crystal & symmetry & system & functional & Q_O (Bader, single atom at r = 2.8 Å from the defect centre) [e] & Q_Si (Bader, single atom at r = 3.2 Å from the defect centre) [e] & Q_O (Bader, single atom at r = 3.3 Å from the defect centre) [e] & average Bader charge of 2 Si atoms 3.5 Å from the defect center [e] & average Bader charge of 2 Si atoms 3.8 Å from the defect center [e] & Q_O (Bader, single atom at r = 4.3 Å from the defect centre) [e] \\
\hline
α-quartz SiO2 & P3221 & Al on Si's site next to C on Si's site, charge -1 & r²SCAN & -1.61 & 3.23 & -1.62 & 3.23 & 3.23 & -1.62 \\